First-principles data

Task: estimate the HSE result for Cs2LiTaO4 (No. 36).
Answer: net moment 0.00 μB per atom